gas-phase addition MoO2(acac)2 + HI -> MoO(acac)2(OH)I, where acac is acetylacetonate, acac: acetylacetonate by ωB97X-D3(BJ) -> activation entropy at 298 K and 1 bar (from separated reactants, singlet path) -161.8 J/(mol K), zero-point contribution to the activation enthalpy (from separated reactants, singlet path) 11.8 kJ/mol
gas-phase insertion NbH3Cp2 + SiCl2 → NbH2(SiHCl2)Cp2 by ωB97X-D3(BJ) -> activation entropy at 298 K and 1 bar (from separated reactants, singlet path) -172.2 J/(mol K), zero-point contribution to the activation enthalpy (from separated reactants, singlet path) 8.4 kJ/mol
gas-phase reaction Hf(MeCp)2(CH3)2 + SiF(OH)(OSiH3)2 → Hf(OSiF(OSiH3)2)(MeCp)2(CH3) + CH4, second reactant: a molecular model of a silanol beside a fluoride; surface modeled: silica by ωB97X-D3(BJ) -> activation entropy at 298 K and 1 bar (from separated reactants, singlet path) -232.0 J/(mol K), zero-point contribution to the activation enthalpy (from separated reactants, singlet path) 5.7 kJ/mol
gas-phase reaction SnCp2 + H2O → SnCp(OH) + CpH by PBE0-D3(BJ) (remark: not checked against measurements; the barrier from the reactants' complex may be much higher) -> activation entropy at 298 K and 1 bar (one step, from separated reactants) -161 J/(mol K)
gas-phase reaction MoH2Cp2 + C6H5OH → MoH2(OC6H5)Cp + CpH, second reactant: a molecular model of a phenolic hydroxyl; surface modeled: an oxidised carbon mask, or a resist by ωB97X-D3(BJ) -> activation entropy at 298 K and 1 bar (from separated reactants, singlet path) -181.0 J/(mol K), zero-point contribution to the activation enthalpy (from separated reactants, singlet path) -9.5 kJ/mol
the gas-phase oxidative addition Ru(C2H5)Cp(CO) + HBr → RuH(C2H5)CpBr(CO) by ωB97X-D3(BJ) -> activation entropy at 298 K and 1 bar (from separated reactants, singlet path) -129.8 J/(mol K), zero-point contribution to the activation enthalpy (from separated reactants, singlet path) 4.4 kJ/mol
gas-phase ligand exchange SiH3N(CH3)2 + H2O2 → SiH2(N(CH3)2)(OOH) + H2 by ωB97X-D3(BJ) -> activation entropy at 298 K and 1 bar (from separated reactants, singlet path) -164.2 J/(mol K), zero-point contribution to the activation enthalpy (from separated reactants, singlet path) -5.4 kJ/mol
protonolysis reaction Hf(CH3O)3(OH)(g) + H2O(g) → Hf(CH3O)2(OH)2(g) + CH3OH(g) by ωB97X-D3(BJ) -> activation entropy at 298 K and 1 bar (from separated reactants, singlet path) -160.0 J/(mol K), zero-point contribution to the activation enthalpy (from separated reactants, singlet path) 2.5 kJ/mol